First-principles data

## amorphous In-Ga-Zn oxide (In:Ga:Zn = 1:3:2), Zn atom (bonded to 5 O at 1.96 to 2.20 Å), defect-free, quenched sample 8
LAK on r2SCAN geometries results
remark: such values missed their lab check; a learned potential made the glass
quadrupole coupling C_Q of ⁶⁷Zn: -5.8 MHz